Calculated properties

PET-MAD-S 1.6 (machine-learned potential) run on Ge9Si5 in Cm, P substituting for Ge (site 2 of 9), 1 in 27 finished: substitutional energy = 0.38 eV
HSE06 run on Ba₃CaFe₂O₉ in #164, Ca_Fe (q = 0), 30-atom cell finished: calculated widest band gap in the vicinity of the Fermi level = 0.215 eV, calculated occupied-unoccupied gap = 0.000 eV, total magnetic moment per cell = 2 μB, maximum local spin moment = 2.781 μB
PET-OMat-S (machine-learned potential) run on LaPt2Zn4 in P42/mnm finished: stiffness matrix element C44 = 22.06 GPa, Poisson's ratio ν_H in the Hill approximation = 0.393, v_L (polycrystal) = 3.500 km s⁻¹, v_t (polycrystal) = 1.470 km s⁻¹, Debye temperature from elastic constants = 188.3 K
PBEsol run on Y₈C₃N in #166, V_Y (q = 0) (next to 2 C and 1 N), 24-atom cell, from the pure elements finished: formation energy E_f = 3.38 eV
r2SCAN run on Mo3P in C2, S substituting for P, 1 in 8 finished: substitutional energy = 1.04 eV
HSE06 run on Ti2VGe2 in P4/mbm, (101) surface, 6.2 Å film finished: DOS within ~0.2 eV of E_F = 0.546 states/eV per atom
GAM run on Ba₃NiN₂O in #123, Baᵢ (q = 0), 28-atom cell, from the pure elements (remark: doubtful: it includes the strain energy of another functional's geometry) finished: formation energy E_f = 4.72 eV
r2SCAN run on Ga₃PSb₂(112̄0) in #156, 8.3 Å film (remark: doubtful: it includes the strain energy of another functional's geometry) finished: γ_surf = 0.52 J m⁻²
r2SCAN run on trilithium arsenide(0001) in #194, 11.7 Å film finished: γ_surf = 0.48 J m⁻²
HSE06 run on CsRbPbCd₂Se₄ in #8 finished: volumetric mass density = 5.422 g/cm³, avg. NN distance r_NN = 2.903 angstrom, cell length a = 16.80 angstrom, cell parameter along the b axis = 4.438 angstrom, lattice parameter c = 8.388 angstrom, conventional unit-cell parameter β = 108.8 deg
r2SCAN+D3(BJ) run on Cs₂MoOBr₅(100) in #107, 7.5 Å film finished: net spin moment = 0.11 μB/atom
r2SCAN run on Mg2CdZn2O5 in I-4m2 finished: cell length a = 3.290 angstrom, lattice parameter c = 23.29 angstrom
r2SCAN run on LaAgSeTe in #14, I_Te, 1 in 8 finished: substitutional energy = 0.67 eV
PBEsol run on ScFeAl2 in P4/mmm (remark: doubtful: it relaxed to a cell whose proportions differ from the given one's by over 8%) finished: stiffness matrix element C12 = 92.03 GPa, stiffness matrix element C13 = 78.56 GPa, stiffness matrix element C33 = 175.7 GPa, stiffness matrix element C44 = 99.15 GPa, maximum local spin moment = 0.243 μB, Poisson's ratio ν_H in the Hill approximation = 0.232
HSE06 run on Pb₃Sn₂SeTe₄(100) in #139, 4.5 Å film finished: ionization potential (IP) = 5.02 eV
PBEsol run on Ga₂SnTe in #122, Cd_Ga, 6.25% Cd finished: calculated occupied-unoccupied gap = 0.000 eV